DFT results

crystal  case  theory  remark  Hf 4f7/2 binding energy shift relative to the substrate peak [eV]
hydroxylated (-111) face of monoclinic-phase HfO₂ bearing 2.3 terminal and 2.3 bridging OH groups per square nanometer  surface Hf atom (bonded to 6 O, and to O of the adsorbate; 1.6 Å below the adsorbate-free surface's top heavy atom; one of 2 alike) beside the adsorbed product of the step O-H* + Hf(OMe)4 → O-Hf(OMe)3* + MeOH, θ = 0.76 nm⁻²  HSE06 ΔSCF on r²SCAN+rVV10 geometries  its lab check passed, but had no case like this; the product may have lower forms; less sure for a transition metal in a compound  0.18